DFT results

When the band of the antisymmetric deformation of CH3 bonded to Si (4 modes per cell) at the reacting site after the step O-H* + SiMe3(OMe) → O-SiMe2(OMe)* + CH4 on amorphous SiO₂ surface carrying 4.1 × 10¹⁴ OH/cm² (1.5 nm² per periodic cell) is calculated with r²SCAN+rVV10 (remark: such values missed their lab check in r2SCAN+rVV10; one small patch, and a learned potential made the glass; the product may have lower forms), the harmonic frequency ω of the band's lowest-frequency mode is 1432 cm-1 and the position of the band's highest-lying mode in the harmonic approximation is 1448 cm-1.

We ran r²SCAN+rVV10 on the band of the C-H stretch of CH3 bonded to N (the highest in wavenumber of 3 such; 2 modes per cell) at the reacting site after the step N-H* + Hf(NMe2)4 → N-Hf(NMe2)3* + HNMe2 on amorphous Si₃N₄ at surface coverages of 4.3 nm⁻² for NH₂ and 4.3 nm⁻² for NH (1.2 nm² per periodic cell) (remark: such values missed their lab check in r2SCAN+rVV10; one small patch, and a learned potential made the glass; the product may have lower forms) and found that its harmonic frequency ω of the band's lowest-frequency mode is 3064 cm-1, its position of the band's highest-lying mode in the harmonic approximation is 3077 cm-1, its ν̃_harm (E ⊥ surface) is 3064 cm-1 and its harmonic wavenumber for an electric field parallel to the surface is 3074 cm-1.